Compound; Case; Method; Remark; Result
amorphous InGaZnO4 (cooled at 3 K/ps); "In atom (bonded to 5 O; 3.68 Å from the defect) at interstitial H (charge -1; as H on metal; nearest metals Ga at 1.6 Å, Zn at 2.0 Å, Zn at 2.4 Å, Ga at 3.1 Å and Zn at 3.1 Å)"; DFT (r2SCAN); "such values missed their lab check, which had only other elements; a learned potential made the glass; usually not the lowest form at this charge"; "quadrupole coupling C_Q of ¹¹⁵In -275 MHz; field-gradient asymmetry η 0.07"
amorphous In2O3; In atom (bonded to 6 O at 2.11 to 2.59 Å), defect-free, quenched sample 4; r²SCAN with semicore states; "such values missed their lab check, which had only other elements; a learned potential made the glass"; quadrupole coupling C_Q of ¹¹⁵In 237 MHz
amorphous mixed oxide of indium, gallium and zinc in the atomic proportions 4:2:3; "In atom (bonded to 6 O; to 5 O without the defect; 3.93 Å from the defect) at interstitial H (charge -1; as H on metal; nearest metals In at 1.9 Å, In at 1.9 Å, Zn at 3.5 Å, Zn at 3.5 Å and In at 3.6 Å)"; LAK on r²SCAN geometries; "such values missed their lab check, which had only other elements; a learned potential made the glass; usually not the lowest form at this charge; includes a lasting rearrangement of the glass; the sign means little, as η is near 1"; quadrupole coupling C_Q of ¹¹⁵In -95 MHz
amorphous In-Ga-Zn oxide (In:Ga:Zn = 2:1:1); In atom (bonded to 6 O at 2.07 to 2.41 Å), defect-free, quenched sample 5; HSE06 on r²SCAN geometries; "such values missed their lab check, which had only other elements; a learned potential made the glass"; quadrupole coupling C_Q of ¹¹⁵In 295 MHz
amorphous indium gallium oxide with an atomic In:Ga ratio of 3:1; "In atom (with a share of the trapped electrons; neighbours O at 2.13, 2.21, 2.29 and 2.49 Å; nearest metal In at 2.88 Å; 2.21 Å from the defect) at an O vacancy (charge 0; the missing O was bonded to 3 In and 1 Ga; nearest metals In at 1.9 Å, In at 2.2 Å, In at 2.5 Å, Ga at 3.1 Å and Ga at 3.5 Å)"; DFT (r2SCAN); "such values missed their lab check, which had only other elements; a learned potential made the glass; it may ionize in a larger cell; includes a lasting rearrangement of the glass"; "quadrupole coupling C_Q of ¹¹⁵In -260 MHz; field-gradient asymmetry η 0.07"